First-principles data

Task: estimate the PET-OMat-S (machine-learned potential) result for CdNi3 [I4/mmm] (using the Ni3Ga cell parameters).
Answer: second-order elastic constant C44 130.6 GPa, polycrystalline Poisson's ratio ν (Hill average) 0.376, longitudinal acoustic velocity (polycrystalline average) 5.975 km/s, transverse acoustic velocity vT in polycrystalline form 2.667 km/s and Debye characteristic temperature from elastic data 397.9 K

Q: What does DFT-HSE06 give for KInI3 [R-3]?
A: The theoretical direct gap Eg,dir is 1.605 eV.